DFT results

orthorhombic Cu2Se4SiZn, Cd dopant on a Zn site, on 1 of 4 sublattice sites
functional: PET-OMat-S (machine-learned potential)
ΔE_sub: 0.18 eV